Calculations on potassium bismuth uranium selenide (K3Bi3USe8) (R-3m, no. 166) with r2SCAN+rVV10 yield a largest spin moment within a sphere of 2.01 μB.
Calculations on LiMn<sub>2</sub>P<sub>3</sub>O<sub>10</sub> (P2<sub>1</sub>/m) with r2SCAN+U yield a largest spin moment within a sphere of 4.25 μB, a mean spin splitting in the top 1 eV of filled states of 0.005 eV, a mean spin splitting in the bottom 1 eV of empty states of 0.005 eV and a best other order less best altermagnet of 0.0 meV per magnetic atom.
Calculations on Ca2FeZnN (P4/mmm) with r2SCAN yield a largest spin moment within a sphere of 2.29 μB.
With r2SCAN, we obtain for TiCu<sub>2</sub>Zn<sub>3</sub> (P4/mmm) a largest spin moment within a sphere of 0.79 μB.